Calculated properties

| crystal | system | method | remark | ε(+6/+5) above the valence band of orthorhombic-phase Hf0.5Zr0.5O2 [eV] |
|---|---|---|---|---|
| O vacancy with 2 N in place of 2 O beside it near the interface of orthorhombic Hf0.5Zr0.5O2(100) on amorphous SiO2 | 0.7 Å into the orthorhombic Hf0.5Zr0.5O2 from interface 1 | HISS | one site in one model; a metastable level in HSE06; involves a charge at which two N have bonded as N2 or its anion; includes a wider rearrangement of the stack; its depth differs with its charge; the same calculation in HSE06 missed its lab check | 2.16 |